Computed values

r²SCAN+rVV10 predicts that Cl₅Re (P2₁/c, #14) has a mean atoms-in-molecules (AIM) charge on Re of 1.95 e and a mean atoms-in-molecules (AIM) charge on Cl of -0.39 e.
DFT (r2SCAN) predicts that Ag₆Pd₁₂Se (R3̄, #148) has a mean atoms-in-molecules (AIM) charge on Pd of -0.06 e, a mean atoms-in-molecules (AIM) charge on Ag of 0.14 e and a mean atoms-in-molecules (AIM) charge on Se of -0.09 e.
DFT (r2SCAN) gives YCoNi2 (R-3m) a mean atoms-in-molecules (AIM) charge on Y of 1.57 e, a mean atoms-in-molecules (AIM) charge on Co of -0.33 e and a mean atoms-in-molecules (AIM) charge on Ni of -0.62 e.
DFT (r2SCAN) predicts that As₂Ni₄Sc (P4₂/mnm, #136) has a mean atoms-in-molecules (AIM) charge on Sc of 1.62 e, a mean atoms-in-molecules (AIM) charge on Ni of -0.05 e and a mean atoms-in-molecules (AIM) charge on As of -0.70 e.
DFT (r2SCAN) gives GeLa (Pnma, #62) a mean atoms-in-molecules (AIM) charge on La of 1.25 e and a mean atoms-in-molecules (AIM) charge on Ge of -1.25 e.
DFT (r2SCAN) predicts that C₂O₆PtRb₂ (C2/m, #12) has a mean atoms-in-molecules (AIM) charge on Rb of 0.89 e, a mean atoms-in-molecules (AIM) charge on Pt of 0.91 e, a mean atoms-in-molecules (AIM) charge on C of 2.32 e and a mean atoms-in-molecules (AIM) charge on O of -1.22 e.
DFT (r2SCAN) gives B₂Nb₅Sn (I4/mcm, #140) a mean atoms-in-molecules (AIM) charge on Nb of 0.82 e, a mean atoms-in-molecules (AIM) charge on Sn of -1.32 e and a mean atoms-in-molecules (AIM) charge on B of -1.39 e.
DFT (r2SCAN) predicts that LaPtZn₃ (Cmcm, #63) has a mean atoms-in-molecules (AIM) charge on La of 1.59 e, a mean atoms-in-molecules (AIM) charge on Pt of -1.41 e and a mean atoms-in-molecules (AIM) charge on Zn of -0.06 e.
r²SCAN+rVV10 predicts that C₂₆H₂₄CuN₆O₆ (P1̄, #2) has a mean atoms-in-molecules (AIM) charge on N of -1.32 e, a mean atoms-in-molecules (AIM) charge on H of 0.12 e, a mean atoms-in-molecules (AIM) charge on Cu of 1.16 e, a mean atoms-in-molecules (AIM) charge on C of 0.43 e and a mean atoms-in-molecules (AIM) charge on O of -1.24 e.
DFT (r2SCAN) gives HfIn₂ (Cmmm, #65) a mean atoms-in-molecules (AIM) charge on Hf of 1.04 e and a mean atoms-in-molecules (AIM) charge on In of -0.52 e.
r²SCAN+rVV10 predicts that C₂₂H₂₄N₆O₁₂Zn₂ (P1̄, #2) has a mean atoms-in-molecules (AIM) charge on N of -1.00 e, a mean atoms-in-molecules (AIM) charge on H of 0.29 e, a mean atoms-in-molecules (AIM) charge on Zn of 1.40 e, a mean atoms-in-molecules (AIM) charge on C of 0.52 e and a mean atoms-in-molecules (AIM) charge on O of -1.26 e.
DFT (r2SCAN) gives Ag₄CaGe₂ (Cmmm, #65) a mean atoms-in-molecules (AIM) charge on Ca of 1.44 e, a mean atoms-in-molecules (AIM) charge on Ag of -0.14 e and a mean atoms-in-molecules (AIM) charge on Ge of -0.43 e.
DFT (r2SCAN) gives Ca₂MnPd₉ (P4/mmm, #123) a mean atoms-in-molecules (AIM) charge on Ca of 1.33 e, a mean atoms-in-molecules (AIM) charge on Mn of 0.99 e and a mean atoms-in-molecules (AIM) charge on Pd of -0.41 e.
r²SCAN+rVV10 predicts that NpPuS₄Tl₂ (P2/m, #10) has a mean atoms-in-molecules (AIM) charge on Tl of 0.59 e, a mean atoms-in-molecules (AIM) charge on Np of 1.88 e, a mean atoms-in-molecules (AIM) charge on Pu of 1.79 e and a mean atoms-in-molecules (AIM) charge on S of -1.21 e.
r²SCAN+rVV10 predicts that RbTlMoS4 (Cmcm) has a mean atoms-in-molecules (AIM) charge on Rb of 0.85 e, a mean atoms-in-molecules (AIM) charge on Tl of 0.69 e, a mean atoms-in-molecules (AIM) charge on Mo of 1.62 e and a mean atoms-in-molecules (AIM) charge on S of -0.79 e.
DFT (r2SCAN) gives Ag₂Se₂Sn (R3̄m, #166) a mean atoms-in-molecules (AIM) charge on Ag of 0.28 e, a mean atoms-in-molecules (AIM) charge on Sn of 0.97 e and a mean atoms-in-molecules (AIM) charge on Se of -0.76 e.
r²SCAN+rVV10 predicts that Br₅In₄K (I4/m, #87) has a mean atoms-in-molecules (AIM) charge on K of 0.83 e, a mean atoms-in-molecules (AIM) charge on In of 0.72 e and a mean atoms-in-molecules (AIM) charge on Br of -0.74 e.
DFT (r2SCAN) predicts that Rb3PrO3 (Imma) has a mean atoms-in-molecules (AIM) charge on Rb of 0.78 e, a mean atoms-in-molecules (AIM) charge on Pr of 2.02 e and a mean atoms-in-molecules (AIM) charge on O of -1.46 e.
DFT (r2SCAN) gives Pd₂SnTi₂ (Cmcm, #63) a mean atoms-in-molecules (AIM) charge on Ti of 1.20 e, a mean atoms-in-molecules (AIM) charge on Pd of -1.06 e and a mean atoms-in-molecules (AIM) charge on Sn of -0.27 e.
DFT (r2SCAN) gives Al₃AuHf₂ (Fmmm, #69) a mean atoms-in-molecules (AIM) charge on Hf of 1.19 e, a mean atoms-in-molecules (AIM) charge on Au of -2.57 e and a mean atoms-in-molecules (AIM) charge on Al of 0.07 e.
DFT (r2SCAN) gives HfIrPt (Cmcm) a mean atoms-in-molecules (AIM) charge on Hf of 1.95 e, a mean atoms-in-molecules (AIM) charge on Ir of -0.75 e and a mean atoms-in-molecules (AIM) charge on Pt of -1.21 e.
r²SCAN+rVV10 predicts that LaO₃Sb (P2₁/m, #11) has a mean atoms-in-molecules (AIM) charge on La of 2.20 e, a mean atoms-in-molecules (AIM) charge on Sb of 1.85 e and a mean atoms-in-molecules (AIM) charge on O of -1.35 e.
r²SCAN+rVV10 gives CaP₆Sr₈ (R3̄, #148) a mean atoms-in-molecules (AIM) charge on Sr of 1.38 e, a mean atoms-in-molecules (AIM) charge on Ca of 1.43 e and a mean atoms-in-molecules (AIM) charge on P of -2.07 e.
DFT (r2SCAN) predicts that GeRh₂V (I4/mmm, #139) has a mean atoms-in-molecules (AIM) charge on Rh of -0.65 e, a mean atoms-in-molecules (AIM) charge on V of 1.20 e and a mean atoms-in-molecules (AIM) charge on Ge of 0.09 e.